Formula  System  Functional  Remark  Quadrupole coupling C_Q of ¹⁷O [MHz]  Field-gradient asymmetry η
amorphous InGaZnO4 with a low mass density of 4.75 g cm⁻³  O atom (bonded to 4 Zn; 2.94 Å from the defect) at an O vacancy (charge +2; the missing O was bonded to 1 In, 1 Ga and 1 Zn; nearest metals Zn at 2.0 Å, In at 2.3 Å, Ga at 2.9 Å, Zn at 3.2 Å and Ga at 3.3 Å)  r²SCAN  such values missed their lab check; a learned potential made the glass  2.66  0.51